DFT results

rhombohedral ordered Cd0.6Mg0.4Se0.8Te0.2 (R3m); DFT (PBEsol); elastic modulus C33: 74.28 GPa; elastic modulus C44: 12.45 GPa; polycrystalline Poisson's ratio ν (Hill average): 0.359; polycrystalline longitudinal sound velocity: 3.714 km s⁻¹; speed of sound (shear waves, polycrystal): 1.741 km s⁻¹; θ_D^el: 190.8 K
rhombohedral W4Mo3 (R-3m); DFT (r2SCAN); elastic modulus C33: 477.0 GPa; elastic modulus C44: 159.3 GPa; polycrystalline Poisson's ratio ν (Hill average): 0.289; polycrystalline longitudinal sound velocity: 5.679 km s⁻¹; speed of sound (shear waves, polycrystal): 3.091 km s⁻¹; θ_D^el: 409.2 K